[r2SCAN] tetragonal Pb₃MnS₄ (P4/nmm): site magnetic moment (max.) = 4.03 Bohr magnetons, saturation magnetisation μ_0M_s = 0.00 T, energy by which FM order is favored over the best competing order = -411 meV per magnetic atom
[r2SCAN] Ca2MnCuSi2 (P4/nmm): site magnetic moment (max.) = 3.73 Bohr magnetons, saturation magnetisation μ_0M_s = 0.00 T, magnitude of the spin polarization at the Fermi level = 0.0 %, energy by which FM order is favored over the best competing order = -303 meV per magnetic atom
[r2SCAN+U] RbMnF3 (P63/mmc): site magnetic moment (max.) = 4.25 Bohr magnetons, saturation magnetisation μ_0M_s = 0.00 T, energy by which FM order is favored over the best competing order = -24.3 meV per magnetic atom
[r2SCAN] monoclinic Zn₃FeSe₄ (Cm): site magnetic moment (max.) = 3.29 Bohr magnetons, saturation magnetisation μ_0M_s = 0.00 T, energy by which FM order is favored over the best competing order = -117 meV per magnetic atom